* GeSiO4 (P2_1/c, no. 14), (001) face, 9.3 Å thin film: PBE0@PBE calculated bandgap 5.27 eV